DFT results

r2SCAN run on Sc3CrO6 in R-3, neutral Sc vacancy finished: net magnetic moment of the vacancy supercell relative to the pristine supercell = 1 μB
r2SCAN run on CdCu2S2Se2Sn in C2, neutral Cu monovacancy (VCu) finished: net magnetic moment of the vacancy supercell relative to the pristine supercell = 0.00 μB
r2SCAN run on MnPtSb6 in C2/m, neutral Pt vacancy finished: net magnetic moment of the vacancy supercell relative to the pristine supercell = 0.13 μB
r2SCAN run on Cu3O12Ru4 in Im-3, neutral O monovacancy (VO) finished: net magnetic moment of the vacancy supercell relative to the pristine supercell = -0.11 μB
r2SCAN run on HoPtSb in F-43m, neutral Ho monovacancy (VHo) (remark: 4f moments left out) finished: net magnetic moment of the vacancy supercell relative to the pristine supercell = 0.00 μB
HSE06 run on SrPbGeO4 in P212121, neutral O vacancy finished: net magnetic moment of the vacancy supercell relative to the pristine supercell = 0.00 μB
r2SCAN run on HgMgSe2 in Pmn21, neutral Hg monovacancy (VHg) finished: net magnetic moment of the vacancy supercell relative to the pristine supercell = 0.00 μB
r2SCAN run on In3LaS6 in P21/m, neutral S monovacancy (VS) finished: net magnetic moment of the vacancy supercell relative to the pristine supercell = 0.00 μB
r2SCAN run on Ba3CdNb2O9 (barium cadmium niobate) in P-3m1, neutral Nb monovacancy (VNb) finished: net magnetic moment of the vacancy supercell relative to the pristine supercell = 1 μB
r2SCAN run on AgNY3 in Pnma, neutral N monovacancy (VN) finished: net magnetic moment of the vacancy supercell relative to the pristine supercell = 0.00 μB
r2SCAN run on Ga4O7Sr in C2/c, neutral O monovacancy (VO) finished: net magnetic moment of the vacancy supercell relative to the pristine supercell = 0.00 μB
r2SCAN+rVV10 run on Se4V2Zr in Cm, neutral Se monovacancy (v_Se) finished: net magnetic moment of the vacancy supercell relative to the pristine supercell = 0.00 μB
r2SCAN+rVV10 run on mixed-valence perovskite AuCsI3, neutral I monovacancy (VI) finished: net magnetic moment of the vacancy supercell relative to the pristine supercell = 1 μB
r2SCAN run on Ba8Cu8O19 in P1, neutral O monovacancy (VO) finished: net magnetic moment of the vacancy supercell relative to the pristine supercell = -0.46 μB
r2SCAN+U run on Mo2NbO6 in P42nm, neutral Mo monovacancy (VMo) finished: net magnetic moment of the vacancy supercell relative to the pristine supercell = 2 μB
r2SCAN+U run on Li2NiSiO4 (lithium nickel silicate) in Pmn21, neutral O monovacancy (VO) finished: net magnetic moment of the vacancy supercell relative to the pristine supercell = 0.00 μB